Calculated properties

According to ωB97M-V//ωB97X-D3(BJ), gaseous HfCp⁻ (triplet, anion of: (cyclopentadienyl)hafnium) (remark: more diffuse functions might bind the anion more) has an electronic energy of the singlet state with respect to the triplet state of 0.16 eV.
According to rev-vdW-DF2, the reaction 3 RuSi(s) + Ru(acac)3(g) → 3 SiO2(s) + 4 Ru(s) + 39/4 C(s) + 21/4 CH4(g) (acac: acetylacetonate) (remark: this method missed its lab check, putting depositions too far uphill) has a ΔE_elec of reaction of -15.45 eV, a Gibbs reaction energy at 200 °C, all gases at 1 bar each of -17.51 eV, a Gibbs reaction energy at 300 °C, all gases at 1 bar each of -17.87 eV and a Gibbs reaction energy at 400 °C, all gases at 1 bar each of -18.21 eV.